| Compound | Space group | System | Functional | Remark | Result |
|---|---|---|---|---|---|
| SrHfBi2Sb4 | P4/mmm | at 2 GPa | PBEsol | doubtful: the k-mesh, or the interpolation on it, may be too coarse | total density of states (TDOS) at E_F 0.739 states/eV per atom |
| CoNiGeSi | P21 | -1.5% biaxial strain in the (100) plane, other dimensions held | PBEsol | - | total density of states (TDOS) at E_F 0.442 states/eV per atom; E_strain 7.340 meV per atom; mean in-plane stress σ_∥ (positive = tensile) -7.038 GPa |
| TaMo | Cmmm | - | PBE | - | total density of states (TDOS) at E_F 0.717 states/eV per atom; mean Fermi velocity ⟨v_F⟩ 6.515 10⁵ m/s; G_VRH 79.83 GPa; aggregate Young's modulus Y (VRH) 214.3 GPa; Poisson's ratio (Voigt–Reuss–Hill average) 0.342; polycrystalline longitudinal sound velocity 4.944 km/s |
| TiBiMn2O6 | R3 | - | r2SCAN | - | total density of states (TDOS) at E_F 0.477 states/eV per atom; spin polarization around the Fermi energy -100 %; largest atomic spin magnetic moment 4.436 μ_B |
| EuPtAlZn2 | Imm2 | - | r2SCAN | - | total density of states (TDOS) at E_F 0.631 states/eV per atom; spin polarization around the Fermi energy 24.79 %; largest atomic spin magnetic moment 6.731 μ_B |
| Au2FI | Amm2 | - | PBE+D3(BJ) | - | total density of states (TDOS) at E_F 0.520 states/eV per atom; mean Fermi velocity ⟨v_F⟩ 2.961 10⁵ m/s; G_VRH 7.58 GPa; aggregate Young's modulus Y (VRH) 21.38 GPa; Poisson's ratio (Voigt–Reuss–Hill average) 0.411; polycrystalline longitudinal sound velocity 2.183 km/s |
| PtNiGeSi | P21 | - | r2SCAN | - | total density of states (TDOS) at E_F 0.358 states/eV per atom |
| CoPd3Si4 | Pm | +1.2% biaxial strain in the (001) plane | PBEsol | - | total density of states (TDOS) at E_F 0.268 states/eV per atom; E_strain 3.089 meV per atom; mean in-plane stress σ_∥ (positive = tensile) 3.041 GPa |
| TiTaAl6 | P4/mmm | - | PBEsol | - | total density of states (TDOS) at E_F 0.264 states/eV per atom |
| La2MnCoPb2 | P-4m2 | - | LDA (VWN) | - | total density of states (TDOS) at E_F 1.143 states/eV per atom; spin polarization around the Fermi energy -7.31 %; largest atomic spin magnetic moment 3.303 μ_B |
| Al4C2Ge | R3m | - | r2SCAN | - | total density of states (TDOS) at E_F 0.235 states/eV per atom |
| TiNbS4 | Cmmm | - | optB88-vdW | - | total density of states (TDOS) at E_F 0.505 states/eV per atom |